| Formula | Symmetry | Case | Method | Remark | Result | experiment |
|---|---|---|---|---|---|---|
| AlGeS2 | R-3m, rhombohedral | with the lattice vectors of AlSnS2 | GGA-PBEsol | - | average Fermi velocity 4.678 10⁵ m/s; unscreened plasma energy averaged over polarisation directions 3.701 eV; in-plane Drude plasma frequency 4.001 eV; Drude plasma energy ħω_p along the c axis 3.014 eV; mean ρ0 × λ over crystal directions 23.31 10⁻¹⁶ Ω m²; resistivity–mean free path product in the basal plane 20.05 10⁻¹⁶ Ω m² | - |
| Ti4Co7Ni | P2/m | - | PBEsol+SOC | - | theoretical bandgap 0.0 eV | - |
| NiPtBr6 | R-3, rhombohedral | - | HSEsol | not the ground state; without LO-TO splitting | top zone-centre optical mode 234 1/cm | - |
| MoVTe4 | P-6m2, hexagonal | ε = -4.5% along [1-100], all other strain components zero | r2SCAN+rVV10 | without LO-TO splitting | top zone-centre optical mode 316 1/cm | - |
| TiMn2Ga | Fm-3m | - | r²SCAN | doubtful | volume 14 Å^3/atom | - |
| LiAgO | F-43m, cubic | - | MACE-MPA-0 (machine-learned potential) | - | formation energy referenced to the Fm-3m phases of Li2O and Ag2O 199.8 meV per atom | - |
| Al6P5As | C222, orthorhombic | ε = +2.4% along [010], all other strain components zero | WC | - | theoretical smallest valence-to-conduction band gap at the same k-point 1.351 eV | - |
| Hf2N2Te | Immm | - | PET-MAD-S 1.6 (machine-learned potential) | - | ΔHf -1.7 eV/atom | - |
| Sc3Al4Ge2 | P-62m | - | HSE | - | theoretical bandgap 0.0 eV | - |
| TiSe2I2 | C2/m, monoclinic | with the lattice vectors of ZrSe2I2 | HSE06+D3 | - | lowest Γ-point phonon frequency excluding acoustic modes (imaginary reported as negative) 42.71 1/cm | - |
| KNaLi2Be4SbP3 | Cm, monoclinic | - | PBE0 | doubtful: it includes the strain energy of another functional's geometry | formation energy referenced to the C2/m phases of KNaLi2Be4P4 and KNaLi2Be4Sb4 37.62 meV per atom | - |
| RbMgAgTe2 | I-4m2, tetragonal | - | r2SCAN0 | - | theoretical bandgap 3.3 eV | - |
| Ru2CO | R3m, rhombohedral | - | GGA-PBEsol | - | lowest Γ-point phonon frequency excluding acoustic modes (imaginary reported as negative) 162.1 1/cm | - |
| MgZn3S2Se2 | Pm, monoclinic | - | rSCAN | doubtful: it includes the strain energy of another functional's geometry | ΔHf -1.1 eV/atom | - |
| FrFeF6 | R-3m, rhombohedral | - | HSE | without LO-TO splitting | top zone-centre optical mode 686 1/cm | - |
| Sc2PdAu | Fm-3m | - | HSE12s | - | volume 19 Å^3/atom | - |
| Au5InSb | P4/mmm, tetragonal | with the lattice vectors of Pd5InSb | GGA-PBEsol | - | density of states N(E) averaged over approximately EF ± 0.2 eV 0.287 states/eV per atom | - |
| Mg3SnTe4 | P4/mmm, tetragonal | - | GGA-PBEsol | - | bulk modulus 49 GPa | - |
| Rb2CuAuC4 | Pmmm, orthorhombic | - | GGA-PBEsol | without LO-TO splitting | top zone-centre optical mode 1999 1/cm | - |
| Ba2LaAsO6 | C2/m, monoclinic | - | r2SCAN+D3(BJ)-ATM | - | effective mass of electrons 0.57 m_0 | - |
| FeSbO4 | Cmmm, orthorhombic | - | GGA-PBEsol | doubtful: it relaxed to a cell whose proportions differ from the given one's by over 8% | volume 11 Å^3/atom | - |
| Mo2S2SeTe | Cm, monoclinic | +2% (100) biaxial strain | rVV10 | - | lowest Γ-point phonon frequency excluding acoustic modes (imaginary reported as negative) 98.51 1/cm | - |
| Rb2ZnCl4 | I4/mmm | - | v2-sregTM | - | effective mass of electrons 0.51 m_0 | - |
| MoOBr2I2 | C2/m | - | HSE | doubtful: it includes the strain energy of another functional's geometry | ΔHf -0.7 eV/atom | - |
| HfSn2Se6 | R-3, rhombohedral | 2 GPa | rVV10 | - | volume 26 Å^3/atom | - |
| Y3ZnCu2 | P4/mmm, tetragonal | - | r²SCAN | - | volume 21 Å^3/atom | - |
| AlLuO3 | P-6m2 | - | r2SCAN+D3(BJ) | - | lowest Γ-point phonon frequency excluding acoustic modes (imaginary reported as negative) 135.9 1/cm; orientationally averaged electronic relative permittivity εr,∞ 3.134; n∞ (orientational average) 1.770; Δn (ne − no) 0.196 | AlLuO3 (Pnma): refractive index = 1.94 (single crystal, at 365 nm, Ce-activated) |
| Ba2AgO2I | R-3m, rhombohedral | - | GGA-PBEsol | - | Hill-averaged shear modulus GH 14.00 GPa; isotropic Young's modulus in the Voigt–Reuss–Hill (VRH) scheme 37.95 GPa; C11 66.28 GPa; C12 36.26 GPa; C13 29.79 GPa | - |
| As2GeO5 | Cmc2_1, orthorhombic | - | r²SCAN | - | ρ 4.311 g/cc; mean nearest-neighbor separation 1.763 angstrom; b 4.997 angstrom; cell length c 5.326 angstrom | - |
| Zn3CdAl4As4O4 | P1, triclinic | - | BLYP | - | effective mass of electrons 0.12 m_0 | - |
| Ru3CuSi2 | P4/mmm, tetragonal | - | GGA-PBEsol | - | volume 12 Å^3/atom | - |
| ZnGa2SiAs4 | I-42m, tetragonal | -1% (100) biaxial strain | PET-OMAD-S (machine-learned potential) | - | lowest Γ-point phonon frequency excluding acoustic modes (imaginary reported as negative) 71.69 1/cm | - |